First-principles data

At the r2SCAN+rVV10 level, Tb$_{5}$Ni$_{2}$Sb(001) surface in I4/mcm (treated as non-magnetic) shows a work function Φ of 3.86 eV.